First-principles data

With r2SCAN+rVV10, we obtain for a La3TaO7(110) [Cmcm]/YSF(0001) [P6_3/mmc] junction an interfacial work of separation of 2.28 J m-2, a shortest nearest-neighbor distance across the interface of 2.10 Å and an interface dipole of -2.99 eV.
Calculations on I-42d CuGaSe2(110) on F-43m ZnS(110) with r2SCAN+rVV10 with dielectric-dependent hybrid r2SCAN band edges yield an E_v(CuGaSe2) - E_v(ZnS) of 1.66 eV.
Calculations on the Pd–β-Ga2O3(010) interface with r²SCAN yield a γ_int of 2.08 J m-2.
Calculations on a Ra(110) [Im-3m]/Sr2SnS4(100) [Ama2] junction with r2SCAN+rVV10 yield a shortest nearest-neighbor distance across the interface of 2.99 Å and an interface dipole of -0.46 eV.
With r2SCAN+rVV10, we obtain for an YSi2(001) [I4_1/amd]/Gd3BiO3(100) [C2/m] junction (remark: this method failed a lab check: work of separation) an interfacial work of separation of 1.42 J m-2.
With r2SCAN+rVV10, we obtain for a Pt3Ge(112) [I4/mcm]/La2Si2O7(011) [P2_1/c] junction a shortest nearest-neighbor distance across the interface of 1.96 Å and an interface dipole of 3.02 eV.
Calculations on a Zr(0001) [P6_3/mmc]/LaGaO3(110) [Pnma] junction with r2SCAN+rVV10 yield a shortest nearest-neighbor distance across the interface of 2.06 Å and an interface dipole of 1.56 eV.
With r²SCAN, we obtain for the interface between crystalline HfTi and a-ZrO2 (remark: a learned potential made the glass) a metal work function after separation from the dielectric of 3.898 eV and an unrelaxed work of separation of 4.572 J m-2.